Relaxed structures from a DFT study of these cases:
- tricarbonyl(trimethylenemethane)ruthenium adsorbed on Si(100)-(2×1), with one Cl on each dimer atom
- the reaction Ru(tmm)(CO)3 → Ru(tmm)(CO)2* + CO (Ru(tmm)(CO)3 = tricarbonyl(trimethylenemethane)ruthenium) on Si(100)-(2×1), with one Cl on each dimer atom

They can include metastable forms and reference structures, such as a clean host or a free molecule. Learned potentials proposed many of the starting structures, and made any amorphous part.

A slab (C7Cl8H22O3RuSi56), relaxed in r2SCAN+rVV10 with the first 32 atoms held:
97
Lattice="10.8715 0 0 0 10.8715 0 0 0 32.5" pbc="T T F"
H 0.805 0.805 6.004
H 6.24 0.804 6
H 1.913 1.913 6.004
H 7.35 1.914 6
H 3.523 3.523 6.004
H 8.958 3.522 6
H 4.63 4.63 6.004
H 10.068 4.632 6
H 0.804 6.24 6
H 6.241 6.241 6.004
H 7.348 7.348 6.004
H 1.914 7.35 6
H 3.522 8.958 6
H 8.959 8.959 6.004
H 4.632 10.068 6
H 10.066 10.066 6.004
Si 0 0 6.927
Si 5.436 0 6.927
Si 2.718 2.718 6.927
Si 8.154 2.718 6.927
Si 0 5.436 6.927
Si 5.436 5.436 6.927
Si 2.718 8.154 6.927
Si 8.154 8.154 6.927
Si 4.077 1.359 8.286
Si 9.513 1.359 8.286
Si 1.359 4.077 8.286
Si 6.795 4.077 8.286
Si 4.077 6.795 8.286
Si 9.513 6.795 8.286
Si 1.359 9.513 8.286
Si 6.795 9.513 8.286
Si 8.132 0.022 9.642
Si 5.457 2.697 9.644
Si 10.85 2.739 9.642
Si 8.176 5.414 9.643
Si 2.697 5.457 9.643
Si 0.023 8.132 9.643
Si 5.414 8.176 9.642
Si 2.74 10.85 9.643
Si 1.36 1.36 10.923
Si 4.076 4.077 10.925
Si 6.793 6.794 10.92
Si 9.513 9.513 10.921
Si 6.795 1.359 11.077
Si 9.513 4.076 11.077
Si 1.36 6.794 11.077
Si 4.078 9.513 11.077
Si 0 0.002 12.243
Si 2.717 2.719 12.248
Si 5.436 5.436 12.247
Si 8.151 8.154 12.239
Si 5.436 0.001 12.474
Si 8.154 2.718 12.474
Si 0.002 5.433 12.472
Si 2.72 8.153 12.473
Si 9.581 1.295 13.726
Si 4.012 1.424 13.727
Si 1.425 4.012 13.731
Si 6.729 4.141 13.726
Si 4.143 6.73 13.729
Si 9.445 6.858 13.714
Si 6.863 9.449 13.722
Si 1.295 9.578 13.72
Si 2.213 0.502 14.937
Si 0.505 2.213 14.944
Si 4.933 3.22 14.943
Si 3.224 4.933 14.944
Si 7.653 5.937 14.935
Si 5.946 7.65 14.934
Si 10.365 8.654 14.921
Si 8.661 10.368 14.936
Cl 0.022 2.697 16.885
Cl 5.427 2.711 16.873
Cl 2.736 5.438 16.882
Cl 8.148 5.439 16.871
Cl 10.853 8.128 16.852
Cl 5.473 8.161 16.876
Cl 2.695 10.862 16.874
Cl 8.172 10.856 16.87
H 3.147 8.13 18.526
O 5.684 0.094 18.99
H 1.495 8.619 19.161
C 2.531 8.392 19.377
C 4.84 10.562 19.65
H 4.929 7.499 20.125
O 1.42 1.206 20.281
C 2.202 0.397 20.484
C 2.864 7.876 20.668
Ru 3.469 9.865 20.782
C 4.264 7.772 20.936
H 1.027 8.602 21.565
C 2.074 8.392 21.742
H 4.586 7.494 21.931
C 4.204 10.54 22.414
H 2.345 8.136 22.758
O 4.631 0.036 23.409

A slab (C7Cl8H22O3RuSi56), relaxed in r2SCAN+rVV10 with the first 32 atoms held:
97
Lattice="10.8715 0 0 0 10.8715 0 0 0 32.5" pbc="T T F"
H 0.805 0.805 6.004
H 6.24 0.804 6
H 1.913 1.913 6.004
H 7.35 1.914 6
H 3.523 3.523 6.004
H 8.958 3.522 6
H 4.63 4.63 6.004
H 10.068 4.632 6
H 0.804 6.24 6
H 6.241 6.241 6.004
H 7.348 7.348 6.004
H 1.914 7.35 6
H 3.522 8.958 6
H 8.959 8.959 6.004
H 4.632 10.068 6
H 10.066 10.066 6.004
Si 0 0 6.927
Si 5.436 0 6.927
Si 2.718 2.718 6.927
Si 8.154 2.718 6.927
Si 0 5.436 6.927
Si 5.436 5.436 6.927
Si 2.718 8.154 6.927
Si 8.154 8.154 6.927
Si 4.077 1.359 8.286
Si 9.513 1.359 8.286
Si 1.359 4.077 8.286
Si 6.795 4.077 8.286
Si 4.077 6.795 8.286
Si 9.513 6.795 8.286
Si 1.359 9.513 8.286
Si 6.795 9.513 8.286
Si 8.132 0.022 9.643
Si 5.458 2.696 9.642
Si 10.85 2.74 9.643
Si 8.176 5.414 9.642
Si 2.697 5.457 9.643
Si 0.023 8.132 9.642
Si 5.414 8.176 9.643
Si 2.739 10.851 9.643
Si 1.36 1.36 10.924
Si 4.076 4.075 10.923
Si 6.794 6.793 10.92
Si 9.515 9.514 10.921
Si 6.795 1.36 11.077
Si 9.513 4.077 11.077
Si 1.36 6.795 11.077
Si 4.076 9.513 11.077
Si 0 0.001 12.246
Si 2.718 2.718 12.248
Si 5.436 5.434 12.244
Si 8.154 8.153 12.238
Si 5.434 0.002 12.473
Si 8.154 2.718 12.474
Si 0.002 5.435 12.473
Si 2.718 8.154 12.474
Si 9.579 1.295 13.726
Si 4.011 1.425 13.73
Si 1.425 4.012 13.73
Si 6.729 4.141 13.726
Si 4.142 6.728 13.723
Si 9.447 6.86 13.718
Si 6.862 9.448 13.716
Si 1.295 9.58 13.727
Si 2.213 0.506 14.944
Si 0.501 2.216 14.944
Si 4.932 3.222 14.944
Si 3.221 4.934 14.943
Si 7.653 5.938 14.933
Si 5.945 7.649 14.925
Si 10.362 8.661 14.927
Si 8.651 10.371 14.936
Cl 2.704 0.009 16.883
Cl 0.006 2.709 16.878
Cl 5.425 2.728 16.879
Cl 2.73 5.438 16.88
Cl 8.148 5.448 16.871
Cl 5.453 8.144 16.861
Cl 10.851 8.154 16.866
Cl 8.143 10.863 16.865
H 2.511 8.226 18.364
O 10.677 10.795 19.153
C 2.991 8.27 19.333
H 4.025 8.59 19.338
H 0.603 7.076 19.451
C 0.535 10.21 19.812
C 1.134 7.151 20.392
C 2.542 7.397 20.372
Ru 1.755 9.244 20.926
H 0.714 6.593 21.22
C 2.927 10.719 21.242
O 3.666 0.705 21.413
C 3.135 7.629 21.651
H 4.174 7.932 21.697
H 2.759 7.085 22.509
C 0.732 9.402 22.534
O 0.129 9.451 23.505

A slab (C7Cl8H22O3RuSi56), relaxed in r2SCAN+rVV10 with the first 32 atoms held:
97
Lattice="10.8715 0 0 0 10.8715 0 0 0 32.5" pbc="T T F"
H 0.805 0.805 6.004
H 6.24 0.804 6
H 1.913 1.913 6.004
H 7.35 1.914 6
H 3.523 3.523 6.004
H 8.958 3.522 6
H 4.63 4.63 6.004
H 10.068 4.632 6
H 0.804 6.24 6
H 6.241 6.241 6.004
H 7.348 7.348 6.004
H 1.914 7.35 6
H 3.522 8.958 6
H 8.959 8.959 6.004
H 4.632 10.068 6
H 10.066 10.066 6.004
Si 0 0 6.927
Si 5.436 0 6.927
Si 2.718 2.718 6.927
Si 8.154 2.718 6.927
Si 0 5.436 6.927
Si 5.436 5.436 6.927
Si 2.718 8.154 6.927
Si 8.154 8.154 6.927
Si 4.077 1.359 8.286
Si 9.513 1.359 8.286
Si 1.359 4.077 8.286
Si 6.795 4.077 8.286
Si 4.077 6.795 8.286
Si 9.513 6.795 8.286
Si 1.359 9.513 8.286
Si 6.795 9.513 8.286
Si 8.132 0.022 9.643
Si 5.457 2.697 9.643
Si 10.85 2.739 9.643
Si 8.176 5.414 9.643
Si 2.697 5.457 9.643
Si 0.023 8.132 9.642
Si 5.414 8.176 9.642
Si 2.739 10.851 9.643
Si 1.36 1.361 10.924
Si 4.076 4.076 10.924
Si 6.793 6.793 10.92
Si 9.515 9.514 10.921
Si 6.794 1.36 11.077
Si 9.513 4.076 11.077
Si 1.359 6.795 11.077
Si 4.077 9.513 11.077
Si 0.001 0.001 12.245
Si 2.718 2.718 12.249
Si 5.436 5.434 12.245
Si 8.154 8.153 12.238
Si 5.434 0.002 12.473
Si 8.154 2.718 12.475
Si 0.002 5.434 12.474
Si 2.718 8.154 12.473
Si 9.579 1.294 13.725
Si 4.011 1.424 13.73
Si 1.426 4.013 13.731
Si 6.729 4.141 13.727
Si 4.14 6.728 13.723
Si 9.445 6.858 13.718
Si 6.864 9.45 13.716
Si 1.295 9.579 13.725
Si 2.212 0.504 14.944
Si 0.502 2.216 14.942
Si 4.934 3.218 14.944
Si 3.226 4.932 14.945
Si 7.649 5.941 14.936
Si 5.942 7.653 14.922
Si 10.365 8.655 14.926
Si 8.658 10.368 14.937
Cl 2.694 0.007 16.885
Cl 0.007 2.712 16.877
Cl 5.429 2.709 16.874
Cl 2.745 5.438 16.884
Cl 8.134 5.454 16.877
Cl 10.86 8.136 16.856
Cl 5.452 8.178 16.856
Cl 8.161 10.854 16.87
H 2.909 8.191 18.364
O 5.628 10.812 19.025
C 2.457 8.261 19.345
H 4.85 7.077 19.424
H 1.423 8.582 19.37
C 4.917 10.233 19.712
C 4.349 7.176 20.378
C 2.94 7.418 20.394
Ru 3.736 9.282 20.875
H 4.795 6.644 21.209
C 2.562 10.757 21.192
O 1.826 0.743 21.373
C 2.385 7.683 21.684
H 1.347 7.985 21.754
C 4.808 9.478 22.446
H 2.789 7.164 22.544
O 5.44 9.55 23.396

A slab (C7Cl8H22O3RuSi56), relaxed in r2SCAN+rVV10 with the first 32 atoms held:
97
Lattice="10.8715 0 0 0 10.8715 0 0 0 32.5" pbc="T T F"
H 0.805 0.805 6.004
H 6.24 0.804 6
H 1.913 1.913 6.004
H 7.35 1.914 6
H 3.523 3.523 6.004
H 8.958 3.522 6
H 4.63 4.63 6.004
H 10.068 4.632 6
H 0.804 6.24 6
H 6.241 6.241 6.004
H 7.348 7.348 6.004
H 1.914 7.35 6
H 3.522 8.958 6
H 8.959 8.959 6.004
H 4.632 10.068 6
H 10.066 10.066 6.004
Si 0 0 6.927
Si 5.436 0 6.927
Si 2.718 2.718 6.927
Si 8.154 2.718 6.927
Si 0 5.436 6.927
Si 5.436 5.436 6.927
Si 2.718 8.154 6.927
Si 8.154 8.154 6.927
Si 4.077 1.359 8.286
Si 9.513 1.359 8.286
Si 1.359 4.077 8.286
Si 6.795 4.077 8.286
Si 4.077 6.795 8.286
Si 9.513 6.795 8.286
Si 1.359 9.513 8.286
Si 6.795 9.513 8.286
Si 8.132 0.022 9.643
Si 5.457 2.696 9.643
Si 10.85 2.74 9.643
Si 8.176 5.414 9.642
Si 2.697 5.457 9.643
Si 0.023 8.132 9.642
Si 5.414 8.176 9.642
Si 2.739 10.851 9.643
Si 1.36 1.36 10.924
Si 4.076 4.075 10.924
Si 6.793 6.793 10.92
Si 9.514 9.514 10.921
Si 6.795 1.359 11.077
Si 9.513 4.076 11.077
Si 1.36 6.795 11.077
Si 4.076 9.513 11.077
Si 0 0.002 12.245
Si 2.718 2.718 12.249
Si 5.436 5.434 12.244
Si 8.154 8.153 12.238
Si 5.434 0.002 12.473
Si 8.154 2.718 12.474
Si 0.002 5.434 12.473
Si 2.719 8.154 12.474
Si 9.579 1.295 13.727
Si 4.011 1.424 13.73
Si 1.424 4.012 13.73
Si 6.729 4.141 13.726
Si 4.142 6.728 13.724
Si 9.447 6.859 13.717
Si 6.861 9.448 13.717
Si 1.296 9.581 13.724
Si 2.213 0.505 14.944
Si 0.502 2.215 14.945
Si 4.933 3.222 14.943
Si 3.221 4.934 14.943
Si 7.654 5.939 14.934
Si 5.945 7.649 14.927
Si 10.363 8.66 14.924
Si 8.652 10.37 14.936
Cl 2.702 0.006 16.883
Cl 0.007 2.705 16.88
Cl 5.428 2.727 16.878
Cl 2.731 5.435 16.881
Cl 8.15 5.448 16.871
Cl 5.451 8.143 16.863
Cl 10.857 8.154 16.861
Cl 8.151 10.859 16.868
H 2.565 8.23 18.364
O 10.679 10.707 19.207
H 0.654 6.96 19.301
C 3.012 8.221 19.35
H 4.037 8.565 19.412
C 0.509 10.081 19.859
C 1.149 6.988 20.264
C 2.55 7.27 20.313
H 0.716 6.367 21.038
Ru 1.695 9.056 20.957
C 2.818 10.527 21.434
C 3.09 7.43 21.626
O 3.528 0.51 21.708
H 4.118 7.754 21.731
H 2.698 6.82 22.43
C 0.599 9.079 22.525
O 10.822 9.047 23.466

A slab (C7Cl8H22O3RuSi56), relaxed in r2SCAN+rVV10 with the first 32 atoms held:
97
Lattice="10.8715 0 0 0 10.8715 0 0 0 32.5" pbc="T T F"
H 0.805 0.805 6.004
H 6.24 0.804 6
H 1.913 1.913 6.004
H 7.35 1.914 6
H 3.523 3.523 6.004
H 8.958 3.522 6
H 4.63 4.63 6.004
H 10.068 4.632 6
H 0.804 6.24 6
H 6.241 6.241 6.004
H 7.348 7.348 6.004
H 1.914 7.35 6
H 3.522 8.958 6
H 8.959 8.959 6.004
H 4.632 10.068 6
H 10.066 10.066 6.004
Si 0 0 6.927
Si 5.436 0 6.927
Si 2.718 2.718 6.927
Si 8.154 2.718 6.927
Si 0 5.436 6.927
Si 5.436 5.436 6.927
Si 2.718 8.154 6.927
Si 8.154 8.154 6.927
Si 4.077 1.359 8.286
Si 9.513 1.359 8.286
Si 1.359 4.077 8.286
Si 6.795 4.077 8.286
Si 4.077 6.795 8.286
Si 9.513 6.795 8.286
Si 1.359 9.513 8.286
Si 6.795 9.513 8.286
Si 8.132 0.022 9.643
Si 5.458 2.696 9.642
Si 10.85 2.74 9.644
Si 8.176 5.414 9.642
Si 2.696 5.458 9.642
Si 0.021 8.133 9.643
Si 5.415 8.176 9.643
Si 2.74 10.85 9.642
Si 1.359 1.357 10.922
Si 4.078 4.076 10.92
Si 6.797 6.795 10.922
Si 9.513 9.513 10.924
Si 6.795 1.359 11.078
Si 9.51 4.077 11.077
Si 1.358 6.796 11.076
Si 4.077 9.515 11.077
Si 0 -0.001 12.247
Si 2.719 2.716 12.241
Si 5.438 5.435 12.241
Si 8.155 8.154 12.247
Si 5.437 0.001 12.476
Si 8.153 2.717 12.476
Si 10.868 5.438 12.471
Si 2.716 8.157 12.471
Si 9.579 1.293 13.728
Si 4.011 1.426 13.727
Si 1.42 4.009 13.714
Si 6.728 4.143 13.727
Si 4.145 6.734 13.714
Si 9.447 6.86 13.729
Si 6.861 9.447 13.728
Si 1.294 9.578 13.729
Si 2.215 0.505 14.94
Si 0.506 2.216 14.938
Si 4.924 3.23 14.937
Si 3.213 4.941 14.917
Si 7.649 5.939 14.94
Si 5.938 7.648 14.937
Si 10.37 8.655 14.946
Si 8.658 10.367 14.942
Cl 2.7 5.455 16.844
Cl 2.709 0.004 16.873
Cl 0.018 2.726 16.871
Cl 5.399 2.755 16.886
Cl 8.149 5.445 16.873
Cl 5.428 8.137 16.871
Cl 10.869 8.157 16.882
Cl 8.156 10.869 16.875
O 10.603 5.145 19.153
O 3.023 8.411 19.163
H 3.166 3.671 19.426
H 4.469 4.965 19.433
C 0.646 5.476 19.755
C 2.683 7.498 19.765
C 3.634 4.5 19.943
Ru 2.169 5.974 20.8
C 3.578 4.55 21.369
H 1.871 3.215 21.475
H 4.927 6.244 21.492
C 2.365 4.057 21.944
C 4.078 5.755 21.954
C 1.202 6.944 22.133
H 2.21 4.167 23.01
H 3.964 5.904 23.02
O 0.641 7.499 22.961

A slab (C7Cl8H22O3RuSi56), relaxed in r2SCAN+rVV10 with the first 32 atoms held:
97
Lattice="10.8715 0 0 0 10.8715 0 0 0 32.5" pbc="T T F"
H 0.805 0.805 6.004
H 6.24 0.804 6
H 1.913 1.913 6.004
H 7.35 1.914 6
H 3.523 3.523 6.004
H 8.958 3.522 6
H 4.63 4.63 6.004
H 10.068 4.632 6
H 0.804 6.24 6
H 6.241 6.241 6.004
H 7.348 7.348 6.004
H 1.914 7.35 6
H 3.522 8.958 6
H 8.959 8.959 6.004
H 4.632 10.068 6
H 10.066 10.066 6.004
Si 0 0 6.927
Si 5.436 0 6.927
Si 2.718 2.718 6.927
Si 8.154 2.718 6.927
Si 0 5.436 6.927
Si 5.436 5.436 6.927
Si 2.718 8.154 6.927
Si 8.154 8.154 6.927
Si 4.077 1.359 8.286
Si 9.513 1.359 8.286
Si 1.359 4.077 8.286
Si 6.795 4.077 8.286
Si 4.077 6.795 8.286
Si 9.513 6.795 8.286
Si 1.359 9.513 8.286
Si 6.795 9.513 8.286
Si 8.132 0.022 9.643
Si 5.458 2.696 9.642
Si 10.851 2.739 9.642
Si 8.175 5.415 9.643
Si 2.696 5.458 9.643
Si 0.022 8.132 9.642
Si 5.414 8.176 9.642
Si 2.74 10.849 9.643
Si 1.359 1.358 10.922
Si 4.078 4.077 10.921
Si 6.795 6.796 10.923
Si 9.512 9.511 10.922
Si 6.794 1.358 11.076
Si 9.514 4.077 11.076
Si 1.359 6.796 11.077
Si 4.077 9.511 11.078
Si 2.719 2.717 12.242
Si 5.435 5.437 12.243
Si 8.154 8.154 12.246
Si 0.001 10.869 12.244
Si 8.153 2.718 12.471
Si 0 5.437 12.473
Si 2.718 8.153 12.476
Si 5.437 10.87 12.475
Si 9.575 1.29 13.72
Si 4.01 1.422 13.724
Si 1.428 4.014 13.721
Si 6.732 4.145 13.72
Si 4.143 6.728 13.728
Si 9.446 6.86 13.726
Si 6.861 9.447 13.729
Si 1.293 9.577 13.728
Si 2.211 0.506 14.939
Si 0.5 2.216 14.922
Si 4.939 3.218 14.929
Si 3.225 4.928 14.942
Si 7.65 5.938 14.942
Si 5.939 7.65 14.941
Si 10.37 8.652 14.943
Si 8.661 10.365 14.942
Cl 10.854 2.74 16.848
Cl 2.688 0.025 16.885
Cl 5.462 2.704 16.853
Cl 2.73 5.412 16.883
Cl 8.152 5.445 16.872
Cl 5.437 8.148 16.873
Cl 10.866 8.144 16.873
Cl 8.175 10.863 16.88
H 2.558 2.751 18.459
O 10.668 5.22 19.125
H 0.631 1.511 19.373
C 2.985 2.766 19.453
H 4.009 3.112 19.525
C 0.478 4.628 19.83
C 1.096 1.563 20.349
C 2.496 1.843 20.429
Ru 1.628 3.648 21
H 0.64 0.965 21.128
C 2.742 5.132 21.461
O 3.447 5.994 21.724
C 3.001 2.039 21.752
H 4.026 2.365 21.876
C 0.489 3.718 22.536
H 2.585 1.453 22.562
O 10.685 3.714 23.459

A slab (C6Cl8H22O2RuSi56), relaxed in r2SCAN+rVV10 with the first 32 atoms held:
95
Lattice="10.8715 0 0 0 10.8715 0 0 0 32.5" pbc="T T F"
H 0.805 0.805 6.004
H 6.24 0.804 6
H 1.913 1.913 6.004
H 7.35 1.914 6
H 3.523 3.523 6.004
H 8.958 3.522 6
H 4.63 4.63 6.004
H 10.068 4.632 6
H 0.804 6.24 6
H 6.241 6.241 6.004
H 1.914 7.35 6
H 7.348 7.348 6.004
H 3.522 8.958 6
H 8.959 8.959 6.004
H 4.632 10.068 6
H 10.066 10.066 6.004
Si 0 0 6.927
Si 5.436 0 6.927
Si 2.718 2.718 6.927
Si 8.154 2.718 6.927
Si 0 5.436 6.927
Si 5.436 5.436 6.927
Si 2.718 8.154 6.927
Si 8.154 8.154 6.927
Si 4.077 1.359 8.286
Si 9.513 1.359 8.286
Si 1.359 4.077 8.286
Si 6.795 4.077 8.286
Si 4.077 6.795 8.286
Si 9.513 6.795 8.286
Si 1.359 9.513 8.286
Si 6.795 9.513 8.286
Si 8.132 0.022 9.641
Si 5.458 2.697 9.643
Si 10.848 2.74 9.64
Si 8.176 5.414 9.646
Si 2.696 5.458 9.642
Si 0.022 8.131 9.643
Si 5.415 8.174 9.641
Si 2.74 10.849 9.645
Si 1.352 1.358 10.919
Si 4.075 4.077 10.92
Si 6.794 6.796 10.925
Si 9.511 9.512 10.921
Si 6.798 1.36 11.075
Si 9.518 4.077 11.08
Si 1.36 6.793 11.078
Si 4.079 9.508 11.078
Si 10.867 0 12.244
Si 2.708 2.721 12.237
Si 5.431 5.437 12.244
Si 8.154 8.156 12.246
Si 8.16 2.714 12.474
Si 0.006 5.434 12.481
Si 2.721 8.147 12.477
Si 5.442 10.868 12.468
Si 9.581 1.291 13.734
Si 4.007 1.421 13.698
Si 1.432 4.01 13.739
Si 6.742 4.152 13.714
Si 4.144 6.725 13.738
Si 9.45 6.862 13.724
Si 6.867 9.452 13.729
Si 1.294 9.577 13.716
Si 2.216 0.501 14.926
Si 0.507 2.213 14.949
Si 4.943 3.212 14.895
Si 7.651 5.946 14.938
Si 5.941 7.66 14.941
Si 10.375 8.654 14.939
Si 3.233 4.924 14.964
Si 8.664 10.366 14.954
Cl 5.53 2.413 16.747
Cl 0.016 2.692 16.886
Cl 2.765 5.383 16.912
Cl 8.137 5.42 16.865
Cl 0.009 8.136 16.864
Cl 5.444 8.172 16.866
Cl 2.698 10.836 16.856
Cl 8.194 10.847 16.899
H 2.972 2.153 18.789
H 4.787 0.402 18.913
Ru 5.633 3.123 19.196
C 5.495 5.005 19.24
C 7.516 3.074 19.307
O 5.383 6.137 19.411
O 8.655 3.029 19.466
C 3.463 2.657 19.614
C 5.218 0.971 19.729
H 2.917 3.472 20.072
H 6.016 0.488 20.279
C 4.422 1.95 20.392
C 5.192 2.804 21.269
H 4.693 3.638 21.747
H 6.006 2.365 21.834

A slab (C7Cl8H22O3RuSi56), relaxed in r2SCAN+rVV10 with the first 32 atoms held:
97
Lattice="10.8715 0 0 0 10.8715 0 0 0 32.5" pbc="T T F"
H 0.805 0.805 6.004
H 6.24 0.804 6
H 1.913 1.913 6.004
H 7.35 1.914 6
H 3.523 3.523 6.004
H 8.958 3.522 6
H 4.63 4.63 6.004
H 10.068 4.632 6
H 0.804 6.24 6
H 6.241 6.241 6.004
H 7.348 7.348 6.004
H 1.914 7.35 6
H 3.522 8.958 6
H 8.959 8.959 6.004
H 4.632 10.068 6
H 10.066 10.066 6.004
Si 0 0 6.927
Si 5.436 0 6.927
Si 2.718 2.718 6.927
Si 8.154 2.718 6.927
Si 0 5.436 6.927
Si 5.436 5.436 6.927
Si 2.718 8.154 6.927
Si 8.154 8.154 6.927
Si 4.077 1.359 8.286
Si 9.513 1.359 8.286
Si 1.359 4.077 8.286
Si 6.795 4.077 8.286
Si 4.077 6.795 8.286
Si 9.513 6.795 8.286
Si 1.359 9.513 8.286
Si 6.795 9.513 8.286
Si 8.133 0.022 9.643
Si 5.459 2.695 9.642
Si 10.85 2.739 9.643
Si 8.176 5.414 9.642
Si 2.697 5.457 9.643
Si 0.022 8.132 9.643
Si 5.415 8.175 9.643
Si 2.74 10.85 9.642
Si 1.359 1.357 10.922
Si 4.078 4.076 10.921
Si 6.798 6.795 10.922
Si 9.513 9.513 10.924
Si 6.796 1.358 11.078
Si 9.511 4.076 11.077
Si 1.359 6.795 11.076
Si 4.078 9.514 11.077
Si 0 -0.001 12.246
Si 2.72 2.715 12.241
Si 5.439 5.434 12.241
Si 8.155 8.154 12.247
Si 5.438 0 12.476
Si 8.155 2.716 12.476
Si 10.869 5.437 12.471
Si 2.718 8.156 12.471
Si 9.58 1.292 13.729
Si 4.012 1.425 13.726
Si 1.421 4.008 13.715
Si 6.73 4.142 13.726
Si 4.146 6.733 13.715
Si 9.448 6.86 13.728
Si 6.862 9.446 13.729
Si 1.295 9.578 13.727
Si 2.217 0.504 14.939
Si 0.507 2.215 14.938
Si 4.926 3.228 14.936
Si 3.216 4.938 14.918
Si 7.651 5.938 14.94
Si 5.939 7.647 14.939
Si 10.374 8.654 14.945
Si 8.661 10.365 14.943
Cl 0.018 2.728 16.871
Cl 5.402 2.752 16.884
Cl 2.712 5.44 16.851
Cl 8.158 5.442 16.871
Cl 5.424 8.136 16.871
Cl 0.008 8.154 16.879
Cl 2.713 10.868 16.87
Cl 8.16 10.866 16.877
O 2.975 8.38 19.142
O 10.643 5.14 19.151
H 3.216 3.645 19.43
H 4.508 4.949 19.423
C 0.683 5.448 19.772
C 2.68 7.465 19.764
C 3.681 4.479 19.941
Ru 2.209 5.938 20.814
C 3.64 4.528 21.368
H 1.948 3.177 21.496
H 4.975 6.234 21.474
C 4.137 5.737 21.946
C 2.44 4.023 21.958
C 1.249 6.901 22.157
H 2.298 4.133 23.026
H 4.034 5.886 23.014
O 0.694 7.46 22.987
